Computed values

Compound, System, Theory, Length of the new Ga-O bond in the product [Å]
"hydroxylated β-Ga2O3(010) surface (5.8 terminal OH nm⁻², 5.8 bridging OH nm⁻²)", "reaction O-GaMe2* + O → O-GaOMe* + Me (ligand's substitution by a radical; following O-H* + GaMe3 → O-GaMe2* + CH4; the grafted Ga is bonded to one O and one OH of the surface), 1.37 nm² cell", r²SCAN+rVV10, 1.87